Formula  Symmetry  Method  Remark  Formation energy [eV per atom]
BeCd$_{2}$O$_{3}$  Imm2  mBEEF  -  -1.63
As$_{2}$Cs$_{3}$Na$_{3}$  R$\bar{3}$m  LDA  -  -0.38
Ba$_{2}$CuGe$_{2}$Zn  P$\bar{6}$m2  LDA+SOC  doubtful: it includes the strain energy of another functional's geometry  -0.44
V4Si3GeS4  I-42m  r2SCAN+rVV10  -  -0.60
GaInSb$_{2}$  Cm  HSE06  -  -0.21
OTi$_{6}$  Cmmm  PBEsol  -  -0.86
Al$_{3}$GaP$_{2}$Sb$_{2}$  P$\bar{4}$m2  HSE06  doubtful: it includes the strain energy of another functional's geometry  -0.43
Ba$_{2}$BiLaO$_{6}$  Fm$\bar{3}$m  MACE-MPA-0 (machine-learned potential)  -  -2.51
CuPtY$_{2}$  Amm2  HSE06  doubtful: it includes the strain energy of another functional's geometry  -0.86
In$_{2}$PtRh  P4/mmm  LDA  -  -0.41
Mg$_{6}$NZn$_{2}$  P4/mmm  vdW-DF  doubtful: it includes the strain energy of another functional's geometry  -0.28
SeTeW  Pm  r2SCAN+D3(BJ)  -  -0.33
Al$_{4}$As$_{5}$Ga  I$\bar{4}$  PBEsol  -  -0.41
AgCuSe$_{4}$SiZn  I$\bar{4}$  r2SCAN  -  -0.45
Ti2Pd2Au2InAl  P-4m2  BEEF-vdW  -  -0.47
I$_{4}$K$_{2}$Pb  C2/m  PET-OMat-S (machine-learned potential)  -  -1.23
As$_{3}$Bi$_{2}$Ga$_{3}$In$_{2}$  R3m  optB86b-vdW  doubtful: it includes the strain energy of another functional's geometry  -0.06
AgBiSr  P$\bar{6}$m2  HSE06  -  -0.65
KLaIn2Br6  R3  r2SCAN+rVV10  -  -1.74
CuAu-ordered AlGaN$_{2}$  -  PET-OMat-S (machine-learned potential)  -  -0.98
AsMg$_{2}$Sb$_{3}$Sr$_{4}$  Cm  r2SCAN  -  -1.16
Hg$_{2}$Mg$_{3}$S$_{6}$Zn  P3m1  r2SCAN+SOC  -  -1.07
MgTe$_{4}$Y$_{2}$  R$\bar{3}$m  rVV10  -  -1.18
Ga$_{2}$MgTi  P4/mmm  HSE06  -  -0.34